Computed values

Task: estimate the RPBE on rescaled r²SCAN geometries result for an unsupported Ø 1.5 nm nanowire with [0001] axial orientation, made of Os [P6₃/mmc] (54 atoms per repeat) (remark: this method missed its lab check on elements' work functions).
Answer: work function 4.83 eV